First-principles data

## CuBC4N4 (P-43m), As substituting for B, 1 in 4
PET-MAD-S 1.6+D3(BJ) (machine-learned potential) results
substitution energy: 4.00 eV